Simulation summary

La-doped wurtzite Al0.75Sc0.25N with La on 8.33% of cation sites ((0001) film, +1% biaxial strain, one Al32Sc12La4N48 SQS, single-domain) was studied in r²SCAN (remark: not checked against measurements), where its piezoelectric stress coefficient e33 equals 2.42 C m⁻², its piezoelectric stress coefficient e31 equals -0.59 C m⁻², its piezoelectric stress coefficient e15 equals -0.35 C m⁻² and its effective piezoelectric stress coefficient e31,f of a clamped film equals -1.87 C m⁻². An O atom (bonded to 1 In, 2 Ga and 1 Zn at 1.91 to 2.12 Å) in amorphous In-Ga-Zn oxide (In:Ga:Zn = 3:2:1) (defect-free, quenched sample 1) was studied in HSE06 on r2SCAN geometries (remark: such values missed their lab check; a learned potential made the glass), where its NQCC C_Q for ¹⁷O equals 2.59 MHz. Within r2SCAN-D4//ωB97X-D3(BJ), gaseous MnO(OH)2 (name: dihydroxooxomanganese) (remark: not checked against measurements; a ground state's spin is unsure) is found to have an adiabatic ionization energy (AIE) of 9.34 eV. Within r²SCAN, an O atom (bonded to 1 In, 1 Ga and 2 Zn; 2.97 Å from the defect) at an O vacancy holding one H (charge +1; as H on metal; the missing O was bonded to 2 In and 2 Zn; nearest metals Zn at 1.8 Å, In at 2.1 Å, In at 2.3 Å, Zn at 2.5 Å and In at 3.1 Å) in amorphous In-Ga-Zn oxide (In:Ga:Zn = 1:1:2) (remark: not checked against measurements; a learned potential made the glass; without the cell's charged background, about 0.2 eV higher per unit of positive charge; with the core hole its sign may differ) is found to have an O 1s binding energy shift in the initial-state approximation, relative to the O mean in the pristine film of 0.36 eV and an initial-state O 1s core-level binding energy shift relative to the same atom in the defect-free structure of 0.35 eV.